DFT results

Q: What does PBEsol give for a neutral vacant platinum site (Va_Pt) (next to 2 Hf and 10 Pt) in HfPt₈ [I4/mmm] (27-atom supercell, Pt-rich conditions)?
A: The defect formation energy is 1.28 eV.

Task: estimate the SevenNet-0 (machine-learned potential) result for a neutral vacant oxygen site (Va_O) in IrIn₈O₈ [I4/mmm] (34-site supercell, all Δμ = 0 relative to the elemental phases).
Answer: defect formation energy 2.94 eV

Q: What does r2SCAN give for a neutral platinum antisite on the silicon site (Pt_Si) (site 1 of 3) in Y₂PtNi₃Si₄ [P4̄m2] (30-site supercell, all Δμ = 0 relative to the elemental phases)?
A: The defect formation energy is 0.75 eV.

Task: estimate the MACE-MPA-0 (machine-learned potential) result for a neutral vacant niobium site (Va_Nb) (site 2 of 7) in TaNb₇As₂P₆ [Cm] (32-site supercell, all Δμ = 0 relative to the elemental phases).
Answer: defect formation energy 2.69 eV

Task: estimate the PET-MAD-S 1.6 (machine-learned potential) result for a neutral indium antisite on the copper site (In_Cu) in CaCu₄In [F4̄3m] (24-site supercell, all Δμ = 0 relative to the elemental phases).
Answer: defect formation energy 0.09 eV

Task: estimate the LAK result for neutral helium at an interstitial site (Heᵢ) in W₃MoSe₂Te₆ [P3m1] (36-site supercell, all Δμ = 0 relative to the elemental phases) (remark: doubtful: it includes the strain energy of another functional's geometry).
Answer: defect formation energy 0.81 eV

Task: estimate the r2SCAN+rVV10 result for a neutral Pt-on-Mn antisite in TaMnPt2 [P4/mmm] (32-atom cell, from the pure elements).
Answer: defect formation energy 0.30 eV

Task: estimate the PET-OMAD-S (machine-learned potential) result for a neutral B vacancy in La2Ir5B4 [Fmmm] (33-atom cell, from the pure elements).
Answer: defect formation energy 0.84 eV

Task: estimate the LDA result for a neutral vacant astatine site (Va_At) in LaSAt [R3̄m] (24-site supercell, all Δμ = 0 relative to the elemental phases) (remark: doubtful: it includes the strain energy of another functional's geometry).
Answer: defect formation energy 3.17 eV

Q: What does PBEsol give for a neutral lanthanum antisite on the iridium site (La_Ir) in SrLaIr [P3m1] (27-site supercell, all Δμ = 0 relative to the elemental phases)?
A: The defect formation energy is 1.77 eV.

Q: What does HSE06 give for a neutral vacant platinum site (Va_Pt) in Zr₆PtPd [Pm3̄] (32-site supercell, all Δμ = 0 relative to the elemental phases) (remark: doubtful: it includes the strain energy of another functional's geometry)?
A: The defect formation energy is 5.26 eV.

Task: estimate the r2SCAN+D4 result for a neutral vacant antimony site (Va_Sb) (site 4 of 4) in Al₈PAs₃Sb₄ [Pm] (32-site supercell, all Δμ = 0 relative to the elemental phases) (remark: doubtful: it includes the strain energy of another functional's geometry).
Answer: defect formation energy 3.56 eV